First-principles data

Bi2Sb2S3Te3 [C2/m, monoclinic], sheet, thickness 1 layer by optB88-vdW -> electron affinity 4.95 eV